First-principles data

Task: estimate the r²SCAN+rVV10 with HSE06 band edges result for Pm-3m LaMg(111) on Cmce KO(111) (remark: this method failed a lab check: a barrier's change between two metals on one substrate).
Answer: electron barrier 1.15 eV and hole barrier 3.09 eV